Computed values

InGaZnO4 (amorphous, low density, 5.24 g/cm³), O atom (bonded to 2 Ga and 1 Zn; 3.30 Å from the defect) at interstitial H (charge -1; as H on metal; nearest metals Zn at 1.6 Å, In at 2.0 Å, Ga at 2.9 Å, Ga at 3.1 Å and In at 3.3 Å) / LAK on r2SCAN geometries (remark: such values missed their lab check; a learned potential made the glass; usually not the lowest form at this charge) / quadrupole coupling C_Q of ¹⁷O: 5.33 MHz
amorphous SiO2 with 4.1 Si-CH3 per nm², recoil ejection of O from the surface, kick along the outward normal to the O atom, which has 2 O-Si bonds to the surface and lies 1.86 Å below the highest atom, 1.45 nm² cell at 0 K, one trajectory after a recoil of 10.5 eV / r2SCAN molecular dynamics (remark: a learned potential made the glass) / force pulling the O back (at 86.98 fs): 0.03 eV/Å / force pulling the O back (at 107.98 fs): 0.04 eV/Å / force pulling the O back (at 127.48 fs): 0.01 eV/Å
thermal Ru ALD on Ru(0001) with RuOF4 as precursor and AlH3(N(CH3)3) as co-reactant, doses: 10 Pa for 2 s then 100 Pa for 10 s, with 5 s purges / a mean-field microkinetic model on rev-vdW-DF2 (worse than guessing on published processes) (remark: this model missed its lab check; by-products leave only because the model's crowding weakens their binding; the cycles deposit an excess of the co-reactant's metal, with solid Al2O3 favoured; the co-reactant alone keeps depositing its own metal; the outcome rests on a by-product's vapour pressure, which is very unsure; the cycles swing, perhaps falsely, and their mean is taken) / net Ru growth per cycle (300 °C): 0.020 atoms/nm²
Si (Fd-3m, #227), Te substituting for Si at an intrinsic stacking fault (ISF) on (111), charge 0, relative to its site in the bulk / r2SCAN (VASP) (remark: not checked against measurements) / site energy (0.4 Å from the fault's middle, in hexagonal stacking): -0.165 eV / site energy (2.8 Å from the fault's middle, in hexagonal stacking): 0.047 eV / site energy (3.6 Å from the fault's middle, in cubic stacking): -0.103 eV / site energy (5.9 Å from the fault's middle, in cubic stacking): 0.046 eV / site energy (9.8 Å from the fault's middle, in cubic stacking): -0.005 eV
isolated slab with 8 metal-atom layers built from bulk P42/nmc HfO2 in the (100) orientation, indexed on a 3.6 × 3.6 × 5.2 Å cell, with 3 × (O replaced by 2 F) on each face per 37 Å² cell / one-shot HSE06 on r2SCAN+rVV10 orbitals and geometries (remark: not checked against measurements; it may have no barrier to the lower form; only metastable; the k-mesh can miss a band edge) / electron affinity (from the bulk band edge, face with the higher vacuum level): 4.54 eV / electron affinity (from the bulk band edge, face with the lower vacuum level): 4.36 eV